Simulation summary

Within HSE06 hybrid DFT, TaMo15 [Pm-3m] (+0.5% biaxial strain in the (001) plane) is found to have a density of states within about 0.4 eV of the Fermi energy of 0.448 states/eV per atom, an E(ε) − E(0) of 1.473 meV per atom and a mean in-plane stress (negative in compression) of 2.894 GPa.